Computed values

When Th₂CN (R3̄m, no. 166) is calculated with r2SCAN, the net magnetization is 0.00 μ_B/atom.

When Bi6IO12 (R-3) is calculated with r2SCAN (remark: the magnetic order is undecided), the net magnetization is 0.05 μ_B/atom.

We ran r2SCAN on KSmO2 (R-3m) (remark: 4f moments left out) and found that its net magnetization is 0.00 μ_B/atom.

We ran HSE06 on Ba2LaCu2TaO8 (P4/mmm) and found that its net magnetization is 0.00 μ_B/atom.

When Mo₂C (P3̄1m, no. 162) is calculated with r2SCAN, the net magnetization is 0.00 μ_B/atom.

We ran r2SCAN on ZrTaSb (Pnma, no. 62) and found that its net magnetization is 0.00 μ_B/atom.

When NaGaTe₂ (R3̄m, no. 166) is calculated with r2SCAN+rVV10, the net magnetization is 0.00 μ_B/atom.

We ran r2SCAN on Fe₃Ni₄Ga (I4/mmm, no. 139) and found that its net magnetization is 1.40 μ_B/atom.